3R-moly disulfide [R3m], carriers: electrons by PBEsol, with HSE06's band energies → absolute value of the Seebeck coefficient S at n = 10¹⁸ cm⁻³ (n-type, same model) 560 μV K⁻¹, HSE06 electron DOS effective mass 2.63 m_e
ZnGa₂SiSb₄ [I4̄2m], carriers: both by PBEsol, with HSE06's band energies → absolute value of the Seebeck coefficient S at n = 10¹⁸ cm⁻³ (n-type, same model) 270 μV K⁻¹, HSE06 electron DOS effective mass 0.27 m_e, hole mobility along the highest-mobility axis (full matrix elements) 1400 cm2/V·s, basal-plane hole mobility (tetragonal, trigonal or hexagonal crystal) 1200 cm2/V·s, hole mobility parallel to the c axis of a uniaxial crystal 1400 cm2/V·s, p-type weighted mobility μp(md*/m0)^(3/2) 210 cm2/V·s